Computed values

According to RPBE, the (0001) surface of SmMn6Sn6 (P6/mmm) has a vacuum work function of 4.47 eV.
At the an optimally tuned hybrid (PBE-based) level, tetraphosphorus nonaoxide (R-3c, no. 167) shows an offset of the lowest direct gap above the band gap, calculated with the optimally tuned hybrid of 0.08 eV, a tuned short-range Hartree–Fock exchange fraction of 43.5 % and a spread of the Wannier function used for tuning of 1.87 Å².
At the r²SCAN+rVV10 level, AgS2 (Pa-3) shows a bulk modulus B_0 of 71 GPa.
According to PBEsol, Ti11B24As (R-3m) (compare: mixture) has a volume V from the PBE functional revised for solids (PBEsol) of 8.52 Å^3/atom and an E_form at the PBEsol level of -0.921 eV/atom.